Simulation summary

| Compound | Space group | Theory | Calculated band gap Eg [eV] |
|---|---|---|---|
| Zn₃SSeTe | Imm2, No. 44 | HSE06 | 2.14 |